DFT results

- La2Cu2Cd (space group Immm): DFT-PBEsol density of states within about 0.2 eV of the Fermi level 0.783 states/eV per atom
- tetragonal Fe4NiGa5 (space group P4/mmm): DFT (r2SCAN) (remark: doubtful: it includes the strain energy of another functional's geometry) energy of formation 0.02 eV per atom